Computed values

Calculations on Ag2Zn3 (C2/m) with r²SCAN yield a ΔE$_f$ of 0.0 eV per atom.

Calculations on CaZrSi$_2$O$_7$ (C2, No. 5) with HSEsol yield a ΔE$_f$ of -3.3 eV per atom.

With r2SCAN+rVV10, we obtain for Cd$_3$Te$_2$S (Fdd2, No. 43) a ΔE$_f$ of -0.6 eV per atom.

Calculations on hcp Lu with r2SCAN+rVV10 yield a ΔE$_f$ of 0.0 eV per atom.

Calculations on YV$_3$O$_9$ (C2/c, No. 15) with r²SCAN yield a ΔE$_f$ of -2.8 eV per atom.

With r²SCAN, we obtain for Sc8Se3S4 (C2/m) a ΔE$_f$ of -1.8 eV per atom.

Calculations on Hf$_3$TaO (Pm-3m, No. 221) with r²SCAN yield a ΔE$_f$ of -1.1 eV per atom.

Calculations on Mg6Cu16Si7 (Fm-3m) with r²SCAN yield a ΔE$_f$ of -0.2 eV per atom.

With r²SCAN, we obtain for TiIrBe$_2$ (Fm-3m, No. 225) a ΔE$_f$ of -0.6 eV per atom.

Calculations on Ti$_3$GeC$_2$ MAX phase with r²SCAN yield a ΔE$_f$ of -1.0 eV per atom.

With r²SCAN, we obtain for Li2BaTe2 (P-3m1) a ΔE$_f$ of -1.5 eV per atom.

Calculations on La$_4$PdIn$_{12}$ (Im-3m, No. 229) with r²SCAN yield a ΔE$_f$ of -0.6 eV per atom.

Calculations on BaGa$_2$B$_2$O$_7$ (Cmcm, No. 63) with r²SCAN yield a ΔE$_f$ of -2.6 eV per atom.

With r²SCAN, we obtain for CaZr$_4$Se$_8$ (R-3m, No. 166) a ΔE$_f$ of -1.7 eV per atom.

Calculations on GdZn$_2$ (Imma, No. 74) with r²SCAN yield a ΔE$_f$ of -0.4 eV per atom.

Calculations on Ni2CrTe3 (P63/mmc) with r2SCAN+rVV10 yield a ΔE$_f$ of -0.2 eV per atom.

Calculations on In$_4$Se (I4/m, No. 87) with r2SCAN+rVV10 yield a ΔE$_f$ of -0.1 eV per atom.

Calculations on TlIn$_3$Se$_4$ (I422, No. 97) with r²SCAN yield a ΔE$_f$ of -0.6 eV per atom.

Calculations on Li2MnZr6Cl15 (I4/mmm) with r2SCAN+rVV10 yield a ΔE$_f$ of -2.0 eV per atom.

Calculations on MgV$_3$O$_8$ (P2$_1$/c, No. 14) with r2SCAN+U yield a ΔE$_f$ of -2.5 eV per atom.

Calculations on YMnSi (Pnma, No. 62) with r²SCAN yield a ΔE$_f$ of -0.7 eV per atom.

Calculations on Zr2BCl2 (R-3m) with vdW-DF3-opt2 yield a ΔE$_f$ of -1.6 eV per atom.

With r²SCAN, we obtain for Sc$_2$Fe$_3$Al (P6$_3$/mmc, No. 194) a ΔE$_f$ of -0.3 eV per atom.

Calculations on CuAu$_6$Zn$_2$ (P4$_2$/mnm, No. 136) with r²SCAN yield a ΔE$_f$ of -0.1 eV per atom.

Calculations on Ti$_8$Hg$_4$CN$_3$ (P-3m1, No. 164) with r²SCAN yield a ΔE$_f$ of -1.0 eV per atom.

With r²SCAN, we obtain for Ti$_3$Cu$_2$ (I4/mmm, No. 139) a ΔE$_f$ of -0.1 eV per atom.

Calculations on Y$_2$Co$_7$ (R-3m, No. 166) with r²SCAN yield a ΔE$_f$ of -0.1 eV per atom.

Calculations on stannite Cu$_2$MgSnS$_4$ with r2SCAN+rVV10 yield a ΔE$_f$ of -0.7 eV per atom.

With r2SCAN+rVV10, we obtain for Ga$_7$BN$_8$ (Cm, No. 8) a ΔE$_f$ of -0.7 eV per atom.

With r²SCAN, we obtain for Mn2CoGe (Imm2) a ΔE$_f$ of -0.1 eV per atom.

Calculations on Zr$_6$Co$_{23}$ (Fm-3m, No. 225) with r²SCAN yield a ΔE$_f$ of -0.2 eV per atom.

Calculations on Al$_2$CS (Pna2$_1$, No. 33) with r²SCAN yield a ΔE$_f$ of -0.7 eV per atom.